[MACE-MPA-0 (machine-learned potential)] CuLaS2 [P3m1], +2.25% shear strain between [0001] and [1-100]: elastic strain energy = 0.697 meV per atom, tangential stress = 0.423 GPa
[rSCAN] cubic antiperovskite Ca3OSn, -0.75% biaxial strain in the (111) plane: elastic strain energy = 1.113 meV per atom, mean in-plane normal stress in the tension-positive convention = -1.170 GPa
[PET-OMAD-S (machine-learned potential)] GeYZn2 [P4/mmm], +0.8% biaxial strain in the (001) plane: elastic strain energy = 1.184 meV per atom, mean in-plane normal stress in the tension-positive convention = 1.279 GPa
[HSE12s] Ga5N2As2Sb [R3m], +2% biaxial strain in the (0001) plane: elastic strain energy = 8.117 meV per atom, mean in-plane normal stress in the tension-positive convention = 3.305 GPa
[DFT (LDA)] C3GeSi4 [P-43m], -1.5% biaxial strain in the (001) plane: elastic strain energy = 5.630 meV per atom, mean in-plane normal stress in the tension-positive convention = -4.993 GPa
[PET-MAD-S 1.6 (machine-learned potential)] L12 Ni3Sn [Pm-3m], +1.5% biaxial strain in the (001) plane: elastic strain energy = 4.063 meV per atom, mean in-plane normal stress in the tension-positive convention = 3.318 GPa
[DFT-r2SCAN] Cd5Se3Te2 [R3m], -0.75% uniaxial strain along [0001]: elastic strain energy = 0.300 meV per atom, stress along the uniaxial loading direction (positive for tension) = -0.410 GPa
[DFT-r2SCAN] GaAlN2 [P4/mmm], -1% biaxial strain in the (100) plane: elastic strain energy = 3.834 meV per atom, mean in-plane normal stress in the tension-positive convention = -6.762 GPa
[DFT-r2SCAN] InAl4AsSb4 [R3m], +0.75% uniaxial strain along [11-20]: elastic strain energy = 0.416 meV per atom, stress along the uniaxial loading direction (positive for tension) = 0.605 GPa
[DFT-PBEsol] H4La4S2SeTe [C2/m], +2.4% biaxial strain in the (001) plane, other dimensions held: elastic strain energy = 12.24 meV per atom, mean in-plane normal stress in the tension-positive convention = 4.091 GPa
[DFT-r2SCAN] SrO3 [Aea2], +4.5% shear strain between [100] and [010]: elastic strain energy = 2.938 meV per atom, tangential stress = 1.470 GPa
[Stillinger-Weber (force field)] 2H-SZn, +1.5% uniaxial strain along [1-100]: elastic strain energy = 0.804 meV per atom, stress along the uniaxial loading direction (positive for tension) = 0.885 GPa